O vacancy close to the Si(110)/SiO₂ interface, 2.6 Å into the amorphous SiO2 from interface 1, total charge 0, reaction: Si-Si + H2 → Si-H + H-Si | r2SCAN + transition-state theory with a kT/h prefactor (remark: one path at one site in one model; may include a change elsewhere in the stack; not checked against measurements) | order of magnitude, log10(k/s⁻¹), of the forward rate with zero-point vibrational energy correction at 125 °C: -14.7 | order of magnitude, log10(k/s⁻¹), of the forward rate with zero-point vibrational energy correction at 400 °C: -3.2 | log10 of the reverse-reaction rate per second with zero-point vibrational energy correction, 125 °C: -22.7 | log10 of the reverse-reaction rate per second with zero-point vibrational energy correction, 400 °C: -7.9